Calculated properties

Q: What does HSE06 ΔSCF on r²SCAN geometries give for Ga on Ge's site next to N on Ge's site in diamond-cubic Ge (Fd-3m) (at the measured lattice, charge 0, atom: Ge with 1 N at 2.08 Å and 3 Ge at 2.50 to 2.52 Å, 2.1 Å from the defect) (remark: such values missed their lab check; one k-point can split like atoms by about 0.3 eV)?
A: The core-level Ge 2p binding-energy shift (relative to the perfect crystal) is 0.70 eV.